[LDA] krypton (Kr) (P6₃/mmc), at 0.5 GPa: electron effective mass m* = 0.38 m0 [expt.: Kr (solid, Fm-3m) at ambient pressure: electron mass 0.5 m_e (from Wannier series of methyl iodide impurity, impurity absorption spectra)]
[PBEsol] In3Ga2P5 (C2): electron effective mass m* = 0.07 m0
[r²SCAN] O9 Pb2 Sn1 Zr3 (Cmmm) (remark: doubtful): electron effective mass m* = 0.30 m0
[optB88-vdW] C₂₂H₁₂N₂O₂S (P-1) (remark: doubtful): electron effective mass m* = 5.36 m0